{"compound": "tetragonal (P42/nmc) Hf0.5Zr0.5O2 with Al on 6.25% of the cation sites and compensating vacancies on 1.56% of the O sites", "system": "clamped to the polar phase's (001) plane at -3% biaxial strain, in its own lowest orientation, one quasi-random Hf15Zr15Al2O63 cell", "method": "r²SCAN+rVV10", "remark": "not checked against measurements; the tetragonal cell is distorted, and is tetragonal only on average", "shortest edge of the pseudocubic cell [Å]": 4.868, "middle edge of the pseudocubic cell [Å]": 5.083, "longest edge of the pseudocubic cell [Å]": 5.256}
{"compound": "monoclinic (P21/c) Hf0.5Zr0.5O2 with Gd on 3.12% of the cation sites, Ga on 3.12% of the cation sites and compensating vacancies on 1.56% of the O sites", "system": "stress-free, one quasi-random Hf15Zr15GdGaO63 cell", "method": "HSE06", "remark": "not checked against measurements", "shortest edge of the pseudocubic cell [Å]": 5.150, "middle edge of the pseudocubic cell [Å]": 5.185, "longest edge of the pseudocubic cell [Å]": 5.325}
{"compound": "tetragonal P42/nmc ZrO2", "system": "in-plane lattice fixed to the polar phase's (011) plane at -2% biaxial strain, most stable orientation of this phase", "method": "r²SCAN+rVV10", "remark": "not checked against measurements", "shortest edge of the pseudocubic cell [Å]": 5.064, "middle edge of the pseudocubic cell [Å]": 5.064, "longest edge of the pseudocubic cell [Å]": 5.165}
{"compound": "Nb-doped t-Hf0.5Zr0.5O2 (P42/nmc) with 12.5% of cation sites substituted and 3.12% of cation sites vacant for charge compensation", "system": "zero stress, one Zr14Hf13Nb4O64 special quasirandom structure (SQS)", "method": "HSE06", "remark": "not checked against measurements; the tetragonal cell is distorted, and is tetragonal only on average", "shortest edge of the pseudocubic cell [Å]": 5.055, "middle edge of the pseudocubic cell [Å]": 5.071, "longest edge of the pseudocubic cell [Å]": 5.214}
{"compound": "non-polar orthorhombic (Pbcn) HfO2 with uncompensated vacancies on 4.69% of the O sites", "system": "no external stress, supercell composition Hf32O61", "method": "r²SCAN+rVV10", "remark": "not checked against measurements", "shortest edge of the pseudocubic cell [Å]": 4.936, "middle edge of the pseudocubic cell [Å]": 5.164, "longest edge of the pseudocubic cell [Å]": 5.636}
{"compound": "polar Pca2₁ phase of Hf0.5Zr0.5O2 with 6.25 cat.% Ce", "system": "lattice-matched to the polar phase's (111) plane under +2% biaxial strain, own minimum-energy orientation, cation disorder from a single Hf15Zr15Ce2O64 SQS", "method": "PBEsol", "remark": "not checked against measurements", "shortest edge of the pseudocubic cell [Å]": 5.107, "middle edge of the pseudocubic cell [Å]": 5.118, "longest edge of the pseudocubic cell [Å]": 5.304}
{"compound": "vacancy-compensated Sm-doped HfO2 in the antipolar Pbca structure, 6.25% Sm on cation sites, 1.56% V_O on O sites", "system": "zero stress, one Hf30Sm2O63 special quasirandom structure (SQS)", "method": "r2SCAN", "remark": "not checked against measurements", "shortest edge of the pseudocubic cell [Å]": 5.047, "middle edge of the pseudocubic cell [Å]": 5.095, "longest edge of the pseudocubic cell [Å]": 5.252}
{"compound": "Ce:HfO2 (monoclinic P21/c, 12.5% cation substitution, adjacent cation planes ⊥ polar-phase a axis filled in sequence)", "system": "no external stress, supercell composition Hf28Ce4O64", "method": "r2SCAN", "shortest edge of the pseudocubic cell [Å]": 5.174, "middle edge of the pseudocubic cell [Å]": 5.222, "longest edge of the pseudocubic cell [Å]": 5.339}